Calculated properties

Bis(ethylcyclopentadienyl)ruthenium adsorbed on a full inhibitor layer of CF3COOH (bound by CF3COOH → C2O2F3* + ½ H2; 6.1 per nm²), less one molecule per cell, on clean Cu(111) (1.48 nm² cell) was studied in optB88-vdW//r2SCAN+rVV10 (remark: not checked against measurements; the adsorbed precursor is ionized, so this holds only at about one per cell), where its E_ads of the molecule (negative = bound) equals -1.40 eV.
HfI4 adsorbed on a full inhibitor layer of (dimethylamino)trimethylsilane (bound by SiMe3(NMe2) + H* → SiC3H9* + C2H7N; 2.8 per nm²), less one molecule per cell, on a-SiO2 (4.1 OH/nm²) (1.45 nm² cell) was studied in r2SCAN+rVV10 (remark: not checked against measurements; one patch of a glass that a learned potential made; the slab has a lower form), where its E_ads of the molecule (negative = bound) equals -0.70 eV.